Q: What does r²SCAN give for ReO2 (space group I4/m)?
A: The net magnetic moment μ is 0.00 Bohr magnetons per atom.